{"compound": "tetragonal (P42/nmc) HfO2 co-doped with 6.25 at.% Ca and 6.25 at.% W (cation basis)", "system": "fully relaxed Hf28Ca2W2O64 supercell, one special quasi-random structure", "method": "HSE06 on r2SCAN+rVV10 geometries", "remark": "not checked against measurements; the tetragonal cell is distorted, and is tetragonal only on average", "top of the occupied states relative to that of the polar Pca2_1 phase, anion-aligned [eV]": -0.08, "ΔE_CBM vs polar Pca21 phase (anion alignment) [eV]": 0.26}
{"compound": "Sn(OH)Cl3···H2O precursor complex on the gas-phase protolysis pathway to Sn(OH)2Cl2 + HCl", "system": "spin multiplicity 1", "method": "ωB97M-V//ωB97X-D3(BJ)", "remark": "not checked against measurements", "298 K enthalpy referenced to the isolated reactants [kJ mol⁻¹]": -44.1}